Simulation summary

[r²SCAN] Rh4AuGa3 (P4/mmm): unscreened Drude plasma energy = 4.39 eV, lowest bulk plasmon energy = 18.20 eV, fraction of incident sunlight absorbed by an opaque specimen = 45 %, daylight transmittance of a 10 nm film = 23 %, width of the hyperbolic frequency range = 0.00 eV, average interband ε₂ between 800 and 2500 nm = 27
[r²SCAN] Mg4Rh2SnGe (P-6m2, no. 187): unscreened Drude plasma energy = 5.06 eV, unscreened plasma energy (minimum over polarisation directions) = 1.96 eV, lowest bulk plasmon energy = 14.31 eV, plasmonic quality factor −ε_1/ε_2 at 633 nm = 0.13, fraction of incident sunlight absorbed by an opaque specimen = 44 %, daylight transmittance of a 10 nm film = 36 %
[r²SCAN] C15 HoRh2: unscreened Drude plasma energy = 3.74 eV, lowest bulk plasmon energy = 10.14 eV, plasmonic quality factor −ε_1/ε_2 at 633 nm = 0.52, fraction of incident sunlight absorbed by an opaque specimen = 33 %, daylight transmittance of a 10 nm film = 19 %, average interband ε₂ between 800 and 2500 nm = 61
[r²SCAN] La5Au4In (P4/mmm, no. 123): unscreened Drude plasma energy = 4.25 eV, unscreened plasma energy (minimum over polarisation directions) = 4.05 eV, lowest bulk plasmon energy = 10.71 eV, plasmonic quality factor −ε_1/ε_2 at 633 nm = 0.33, fraction of incident sunlight absorbed by an opaque specimen = 38 %, daylight transmittance of a 10 nm film = 30 %
[r²SCAN] Mg2ZnSi (Amm2, no. 38): unscreened Drude plasma energy = 5.79 eV, unscreened plasma energy (minimum over polarisation directions) = 4.89 eV, lowest bulk plasmon energy = 13.48 eV, fraction of incident sunlight absorbed by an opaque specimen = 43 %, daylight transmittance of a 10 nm film = 17 %, width of the hyperbolic frequency range = 0.00 eV
[r²SCAN] BaIn8 (I4/mmm): unscreened Drude plasma energy = 5.17 eV, unscreened plasma energy (minimum over polarisation directions) = 4.61 eV, lowest bulk plasmon energy = 10.63 eV, plasmonic quality factor −ε_1/ε_2 at 633 nm = 1.0, fraction of incident sunlight absorbed by an opaque specimen = 21 %, daylight transmittance of a 10 nm film = 13 %
[r²SCAN] Pd8AuTe2 (C2/m, no. 12): unscreened Drude plasma energy = 3.86 eV, unscreened plasma energy (minimum over polarisation directions) = 3.36 eV, plasmonic quality factor −ε_1/ε_2 at 633 nm = 0.36, fraction of incident sunlight absorbed by an opaque specimen = 36 %, daylight transmittance of a 10 nm film = 24 %, width of the hyperbolic frequency range = 0.00 eV
[r²SCAN] Ni8Ge2Si (Immm, no. 71): unscreened Drude plasma energy = 3.77 eV, unscreened plasma energy (minimum over polarisation directions) = 3.00 eV, lowest bulk plasmon energy = 18.69 eV, plasmonic quality factor −ε_1/ε_2 at 633 nm = 0.61, fraction of incident sunlight absorbed by an opaque specimen = 37 %, daylight transmittance of a 10 nm film = 31 %